crystal & system & theory & remark & activation energy relative to the separately adsorbed reactants [eV] \\
\hline
reaction Ir(C2H4)2(Cp)* + O* → Ir(C2H4)2* + cyclo[CH(O)CHCHCHCH]* on Ir(111) precovered with 5.0 O per nm² & supercell area of 1.61 nm² & optB88-vdW//rev-vdW-DF2 & the same calculation in rev-vdW-DF2 missed its lab check on clean surfaces' barriers; the path may rise further; only an estimate, as no saddle converged & 1.39 \\
surface step MeCp* + O* → cyclo[C(CH₂)CHCHCHCH]* + OH* on Rh(100) & - & r2SCAN+rVV10//rev-vdW-DF2 & the same calculation in rev-vdW-DF2 missed its lab check & 0.80 \\